DFT results

crystal & system & method & remark & site-averaged aa component of the Mg Born effective charge tensor [e] & average Born effective charge of Mg along the b axis [e] & ⟨Z*$_{cc}$⟩ of Mg [e] & site-averaged aa component of the Zn Born effective charge tensor [e] & average Born effective charge of Zn along the b axis [e] & ⟨Z*$_{cc}$⟩ of Zn [e] \\
\hline
B1 MgO with 4 substitutional Zn on the Mg sublattice per 16-formula-unit supercell & one quasi-random cell, stress-free, space group Fmm2, pseudocubic axes a ≤ b ≤ c & PBEsol on r²SCAN+rVV10 geometries & not checked against measurements & 2.00 & 2.02 & 2.02 & 2.27 & 2.17 & 2.17 \\